Simulation summary

With ωB97M-V//r²SCAN+rVV10, we obtain for the reaction O-H* + Sn(OMe)4 → O-Sn(OMe)3* + MeOH (first ligand exchange) on hydroxylated (0001) surface of wurtzite-type ZnO, bearing 5.6 bridging OH groups per square nanometre (periodic surface cell, 1.08 nm²) (remark: not checked against measurements; other bonds change too; the polar slab has an unscreened field) an E<sub>ads</sub> of the unreacted molecule (negative = bound) of -3.18 eV.

Calculations on the gas-phase ion-pair formation e⁻ + GeCp(OH) → GeCp⁺ + OH⁻ + e⁻ with ωB97M-V//ωB97X-D3(BJ) (remark: not checked against measurements) yield a 0 K thermochemical limit for the reaction of 7.59 eV.

With r2SCAN, we obtain for Pb on Ru's site at the coherent twin boundary on (10-12) in Ru in P63/mmc a Bader charge of Pb at the tighter fault-plane site of 0.30 e, a d<sub>NN</sub>(Pb), tighter site in the fault plane of 2.631 Å, a QTAIM charge of Pb at a site remote from the fault of 0.33 e, a nearest-neighbor distance of Pb far from the fault of 2.738 Å and a V<sub>rel</sub> (far from the fault) of 8.1 Å3.

With BEEF-vdW on rescaled rev-vdW-DF2 geometries, we obtain for Sb in place of one Rh atom 1.2 Å below the Rh(110) surface (remark: the same calculation in rev-vdW-DF2 missed its lab check on pure metals) a substitution energy of Sb for Rh (Sb referenced to gas-phase SbH<sub>3</sub> minus 3/2 H<sub>2</sub>, Rh to solid Rh) of -2.51 eV and an energy change on moving the impurity to this site from an equivalent site 5.2 Å below the surface of -0.64 eV.

With HSE06, we obtain for phosphorus diffusing interstitially in magnesium oxide (MgO) in Fm-3m (path: the lowest for long-range travel, charge -1) (remark: not checked against measurements) a lowest eigenvalue of the saddle-point elastic dipole tensor relative to the orientation-averaged ground state (positive for lattice expansion) of -3.5 eV, an intermediate principal value of the saddle-point elastic dipole tensor relative to the orientation-averaged ground state (positive = expansive) of -3.4 eV and a largest eigenvalue of ΔP<sub>ij</sub> = P<sub>ij</sub>(saddle) − ⟨P<sub>ij</sub>(ground state)⟩ averaged over orientations (positive for lattice expansion) of 15.5 eV.

With ωB97M-V//ωB97X-D3(BJ), we obtain for gaseous Hf(CH2Ph)Cl3 (name: (benzyl)trichlorohafnium) a proportion of C 2p character in the vertically ionised molecular orbital of 77 %, a proportion of Hf 5d character in the vertically ionised molecular orbital of 11 %, a proportion of Cl 3p character in the vertically ionised molecular orbital of 6 % and a r<sub>rms</sub> of the orbital vacated on vertical ionisation of 2.2 Å.

With r²SCAN+rVV10, we obtain for tetragonal-phase Hf<sub>0.5</sub>Zr<sub>0.5</sub>O<sub>2</sub> (P42/nmc) with substitutional nitrogen on 6.25% of the anion sublattice and 3.12% of oxygen sites left empty as compensating vacancies (fully relaxed, single Hf<sub>16</sub>Zr<sub>16</sub>O<sub>58</sub>N<sub>4</sub> SQS) (remark: not checked against measurements; the tetragonal cell is distorted, and is tetragonal only on average; the cell is held, and may deform if free) an average high-frequency dielectric constant ε<sub>∞</sub> of 5.13.

Calculations on Si(OCH<sub>3</sub>)<sub>4</sub> + AlH<sub>3</sub> → SiH(OCH<sub>3</sub>)<sub>3</sub> + AlH<sub>2</sub>(CH<sub>3</sub>O) (gas-phase ligand exchange) with PW6B95-D3(BJ)//ωB97X-D3(BJ) (remark: not checked against measurements) yield an enthalpy change of the reaction at 298 K of -18.2 kJ mol⁻¹.

Calculations on CaPt<sub>5</sub> in P6/mmm with TASK (remark: not checked against measurements) yield a specific Sharvin conductance, (0001) plane of 0.716 ×10¹⁵ S/m², a specific Sharvin conductance, (10-10) plane of 0.498 ×10¹⁵ S/m², a specific Sharvin conductance, (11-20) plane of 0.509 ×10¹⁵ S/m², a specific Sharvin conductance, (10-11) plane of 0.696 ×10¹⁵ S/m² and a ⟨G/A⟩ in the ballistic limit, averaged over all plane normals of 0.629 ×10¹⁵ S/m².

Calculations on the nitrogen interstitial (N<sub>i</sub>) in iridium (Ir) in Fm-3m (energetically preferred site, N with 4 neighboring Ir) with r2SCAN yield a minimum N-Ir distance of 1.91 Å and a d(N–nearest ideal Ir site) of 1.67 Å.

Calculations on the reaction MoF6 → MoF5* + F* (with one of the surface's O pulled off it and onto the Mo in the product's settled form) on HfO<sub>2</sub> (amorphous, 6.7 surface F per nm²) (simulation cell cross-section 1.19 nm²) with rev-vdW-DF2//r²SCAN+rVV10 (remark: r2SCAN+rVV10 missed its lab check on barriers; one patch of a glass that a learned potential made; the slab has a lower form) yield a TS energy relative to separated reactants of -1.01 eV.

With rev-vdW-DF2 on r²SCAN+rVV10 geometries, we obtain for the reaction Ta-N + H2O → Ta-OH + H-N of one molecule with one Ta-N bond in non-crystalline Ta<sub>3</sub>N<sub>5</sub> (average of 3 typical bonds) (remark: the same calculation in r2SCAN+rVV10 missed its lab check on reaction energies; a learned potential made the glass; the search is unsure in glasses with a metal; many such bonds gave no path; at some sites the attacked bond doesn't fully break) an E(product) − E(empty glass) − E(free molecule) of -0.73 eV.